Calculated properties

LDA gives a nanosheet of SnAsSe$_{3}$ (+1.2% in-plane uniaxial strain perpendicular to the shortest lattice vector) a conduction band minimum below the vacuum level of 4.68 eV.
LDA predicts that a sheet of In4Te2SeS has a conduction band minimum below the vacuum level of 4.38 eV.
WC gives a sheet of Sb2SeTe2 (+1.5% uniaxial strain along a shortest lattice vector) (remark: doubtful) a conduction band minimum below the vacuum level of 4.37 eV.
PBE gives a nanosheet of SnZrS$_{4}$ a conduction band minimum below the vacuum level of 6.22 eV.
LDA gives a nanosheet of InGaS$_{2}$ (remark: doubtful) a conduction band minimum below the vacuum level of 4.15 eV.